Simulation summary

When NbVB2 (Amm2, orthorhombic) is calculated with MACE-MPA-0 (machine-learned potential), the shear modulus (Hill average) is 184.5 GPa, the Young's modulus (Hill average) is 459.4 GPa, the Poisson's ratio (Hill average) is 0.245, the longitudinal speed of sound in a polycrystal is 9.090 km/s, the transverse speed of sound in a polycrystal is 5.284 km/s and the elastic Debye temperature is 799.8 K. When Cu2Si (Immm) is calculated with PET-OMat-S (machine-learned potential), the shear modulus (Hill average) is 33.65 GPa, the Young's modulus (Hill average) is 92.97 GPa, the Poisson's ratio (Hill average) is 0.381, the longitudinal speed of sound in a polycrystal is 5.005 km/s, the transverse speed of sound in a polycrystal is 2.192 km/s and the elastic Debye temperature is 319.6 K. When Ba2AgCuBi2 (P-6m2, hexagonal) is calculated with MACE-MPA-0 (machine-learned potential), the shear modulus (Hill average) is 19.99 GPa, the Young's modulus (Hill average) is 49.77 GPa, the elastic constant C11 is 69.34 GPa, the elastic constant C12 is 26.58 GPa, the elastic constant C13 is 18.41 GPa and the elastic constant C33 is 40.40 GPa. We ran PET-OMAD-S (machine-learned potential) on Cd2Zn4S3Te3 (P3m1, trigonal) and found that its shear modulus (Hill average) is 20.79 GPa, its Young's modulus (Hill average) is 55.29 GPa, its elastic constant C11 is 81.52 GPa, its elastic constant C12 is 40.35 GPa, its elastic constant C13 is 35.01 GPa and its elastic constant C33 is 105.6 GPa. We ran PET-MAD-S 1.6 (machine-learned potential) on BaSrMoWO8 (I-4m2, tetragonal) and found that its shear modulus (Hill average) is 21.93 GPa, its Young's modulus (Hill average) is 58.85 GPa, its elastic constant C11 is 115.1 GPa, its elastic constant C12 is 25.63 GPa, its elastic constant C13 is 34.89 GPa and its elastic constant C33 is 142.0 GPa. We ran PET-MAD-S 1.6 (machine-learned potential) on CsKPdCl4 (Pmmm, orthorhombic) and found that its shear modulus (Hill average) is 7.74 GPa, its Young's modulus (Hill average) is 19.57 GPa, its Poisson's ratio (Hill average) is 0.264, its longitudinal speed of sound in a polycrystal is 2.834 km/s, its transverse speed of sound in a polycrystal is 1.604 km/s and its elastic Debye temperature is 165.3 K. We ran EAM (force field) on TaWMo2 (Cmmm, orthorhombic) and found that its shear modulus (Hill average) is 113.3 GPa, its Young's modulus (Hill average) is 296.7 GPa, its Poisson's ratio (Hill average) is 0.310, its longitudinal speed of sound in a polycrystal is 5.373 km/s, its transverse speed of sound in a polycrystal is 2.820 km/s and its elastic Debye temperature is 370.9 K. When Cr8Al3C (P422, tetragonal) is calculated with PET-OMat-S (machine-learned potential), the shear modulus (Hill average) is 56.52 GPa, the Young's modulus (Hill average) is 152.1 GPa, the elastic constant C11 is 232.3 GPa, the elastic constant C12 is 183.1 GPa, the elastic constant C13 is 107.1 GPa and the elastic constant C33 is 231.2 GPa. We ran MACE-MPA-0 (machine-learned potential) on Mn3FeNi2Al6 (Cmmm) and found that its shear modulus (Hill average) is 71.01 GPa, its Young's modulus (Hill average) is 179.4 GPa, its highest zone-centre vibration of the computed cell is 333.0 cm⁻¹, its energy of mixing from MnFeAl2 and MnNiAl2 in the P4/mmm structure is 2.200 meV/atom, its Poisson's ratio (Hill average) is 0.263 and its longitudinal speed of sound in a polycrystal is 6.328 km/s. When MgZrNi4 (F-43m, cubic) is calculated with MACE-MPA-0 (machine-learned potential), the shear modulus (Hill average) is 73.13 GPa, the Young's modulus (Hill average) is 189.3 GPa, the elastic constant C11 is 230.2 GPa, the elastic constant C12 is 115.4 GPa, the elastic constant C44 is 85.98 GPa and the Poisson's ratio (Hill average) is 0.295. We ran PET-OMat-S (machine-learned potential) on Na6H4IBr (C2/m, monoclinic) and found that its shear modulus (Hill average) is 8.71 GPa, its Young's modulus (Hill average) is 22.39 GPa, its Poisson's ratio (Hill average) is 0.284, its longitudinal speed of sound in a polycrystal is 3.495 km/s, its transverse speed of sound in a polycrystal is 1.918 km/s and its elastic Debye temperature is 233.1 K. We ran PET-OMAD-S (machine-learned potential) on Cd2AgAlTe4 (I-42m, tetragonal) and found that its shear modulus (Hill average) is 15.89 GPa, its Young's modulus (Hill average) is 42.59 GPa, its elastic constant C11 is 58.24 GPa, its elastic constant C12 is 37.55 GPa, its elastic constant C13 is 37.71 GPa and its elastic constant C33 is 56.20 GPa. When Sc2SeS (P63/mmc, hexagonal) is calculated with MACE-MPA-0 (machine-learned potential), the shear modulus (Hill average) is 48.98 GPa, the Young's modulus (Hill average) is 122.6 GPa, the elastic constant C11 is 136.1 GPa, the elastic constant C12 is 47.97 GPa, the elastic constant C13 is 57.82 GPa and the elastic constant C33 is 142.7 GPa. We ran PET-OMat-S (machine-learned potential) on MgHgSi2As4 (I-4, tetragonal) and found that its shear modulus (Hill average) is 29.28 GPa, its Young's modulus (Hill average) is 75.21 GPa, its elastic constant C11 is 89.58 GPa, its elastic constant C12 is 42.91 GPa, its elastic constant C13 is 46.48 GPa and its elastic constant C33 is 73.90 GPa. We ran PBEsol on rock-salt CaO (Fm-3m) and found that its shear modulus (Hill average) is 80.12 GPa, its Young's modulus (Hill average) is 195.3 GPa, its elastic constant C11 is 230.0 GPa, its elastic constant C12 is 58.68 GPa, its elastic constant C44 is 76.62 GPa and its Poisson's ratio (Hill average) is 0.219. As measured, CaO (Fm-3m) has a shear modulus of 81.2 GPa (lime, 298 K, isotropic average), a Young's modulus of 200 GPa (ceramic), a C11 of 223 GPa (NaCl type, single crystal, 298 K), a C12 of 57.81 GPa (rock salt, 298 K, sound velocities), a C44 of 80.6 GPa (cubic) and a Poisson's ratio of 0.218 (rock salt, 298 K, Hill average of single-crystal constants, pulse ultrasonics). When Ca2SnSe3 (P-3m1) is calculated with MACE-MPA-0 (machine-learned potential), the shear modulus (Hill average) is 28.17 GPa, the Young's modulus (Hill average) is 70.58 GPa, the elastic constant C11 is 81.90 GPa, the elastic constant C12 is 25.28 GPa, the elastic constant C13 is 33.66 GPa and the elastic constant C33 is 79.44 GPa.